Computed values

RPBE//r2SCAN+rVV10 run on hydroxylated α-cristobalite SiO₂(101) (single silanols, 4.9 OH/nm²), reaction Ga-O-H* + Zr(NMe2)4 → Ga-O-Zr(NMe2)3* + HNMe2 (next cycle's ligand exchange; following O-H* + GaMe3 → O-GaMe2* + CH4 and then O-GaMe2* + H2O → O-GaMe(OH)* + CH4 and then O-GaMe(OH)* + H2O → O-Ga(OH)2* + CH4; the grafted Ga is bonded to one O and one OH of the surface), simulation cell of area 1.63 nm² (remark: not checked against measurements; includes a rearrangement of the surface; the starting surface has a lower form) finished: adsorption energy before reaction (negative if bound) = -0.58 eV